formula; space group; case; method; remark; E_vac − E_F [eV]
Ag3Cu7 intermetallic; P4/mmm, No. 123; (110) face, thickness t = 4.0 Å; HSE12s; -; 4.36
Ir3InAl2; P4/mmm; (110) surface, 10.5 Å film; DFT (PBEsol); -; 4.97
Zr2Ni2Ag intermetallic; P4/mbm, No. 127; (100) face, thickness t = 10.5 Å; r2SCAN+rVV10; -; 3.68
SrMg2Rh intermetallic; Cmcm, No. 63; (001) face, thickness t = 4.0 Å; DFT (r2SCAN); doubtful; 3.38
V3Mo; Cmcm; (001) surface, 6.4 Å film; vdW-DF3-opt2; -; 4.97
RuPdP; F-43m; (110) surface, 3.9 Å film; hybrid DFT (HSE06); -; 4.95
nickel gallium telluride (Ni3GaTe2); -; tin-on-gallium substitution in a sheet, Sn doping level: 25%; hybrid DFT (HSE06); -; 4.51
Np2Pd2In intermetallic; P4/mbm, No. 127; (100) face, thickness t = 7.5 Å; DFT (PBEsol); not the ground state; 3.19